At the PBE level, rhombohedral AlFeLa2O6 (R-3, #148) (uniaxial [0001] strain of -1.5%) shows a maximum atom-resolved spin moment of 3.987 Bohr magnetons.